Compound, Space group, Case, Method, Remark, Result
VPtSe2Te2, #8, "spin spiral, turn angle 120°", r2SCAN+D3(BJ), -, theoretical band gap 0.00 eV
Lu2AuCu, #26, -, BLYP, -, theoretical band gap 0.00 eV
Ba2TiSnO6, #225, -, r²SCAN, doubtful, hole effective mass (harmonic mean over directions) 1.151 m_e
YPd5Te, #123, -, revTPSS, -, E_f -0.58 eV atom⁻¹
ordered Y3Sc0.5In0.5N4, #10, -, revTPSS, -, E_f -1.57 eV atom⁻¹
Ca4Pt4Si3Ge, R3, -, r²SCAN, -, unit-cell edge length a 9.027 Å; lattice parameter c 11.00 Å; calculated density 7.043 g/cm³; average distance from each atom to its closest neighbor 2.595 Å
InAgSe2, #113, same cell size and shape as YAgSe2, r²SCAN, -, elastic stiffness c11 64.06 GPa; elastic stiffness c12 40.34 GPa; elastic stiffness c13 40.68 GPa; elastic stiffness c33 58.97 GPa; elastic stiffness c44 -12.68 GPa
TiCoNi2, #123, -, mBEEF, -, net magnetic moment μ 0.21 μ_B/atom